Computed values

formula; space group; functional; remark; bulk modulus [GPa]
MnNiP; P4/nmm; GGA-PBEsol; -; 212
RbGeVCl6; P312; MACE-MPA-0+D3(BJ) (machine-learned potential); -; 15
nickel palladium platinum germanide NiPdPt6Ge4; Pm, #6; GGA-PBEsol; doubtful: it relaxed to a cell whose proportions differ from the given one's by over 8%; 190
palladium nickel fluoride PdNiF2; R-3m, #166; GGA-PBEsol; -; 53